Simulation summary

formula & case & theory & remark & first VDE of the corresponding monoanion [eV] \\
\hline
gaseous NiHF & name: fluorohydridonickel & B2GP-PLYP-D3(BJ)//ωB97X-D3(BJ) & not checked against measurements; spin-contaminated; an electronic state is unsure & 2.23 \\